[LDA] Ba4SnPbO8 in Cmmm (remark: doubtful: it includes the strain energy of another functional's geometry): energy of mixing from Ba2PbO4 and Ba2SnO4 in the I4/mmm structure = 0.750 meV/atom